Calculated properties

When the oxygen interstitial (O_i) in the vicinity of the SiO$_2$–4H-SiC(11-20) interface (1.7 Å into the 4H-SiC from interface 2, bonded to 3 Si at charge +2, bonded to 1 C + 1 Si at charge -2) is calculated with HISS (remark: one site in one model; shallow levels aren't counted; includes a wider rearrangement of the stack; the defect moves or rebonds away from this site), the stable charge state at the VBM of 4H-SiC is 2 e and the lowest-formation-energy charge state at the 4H-SiC conduction band minimum is -2 e.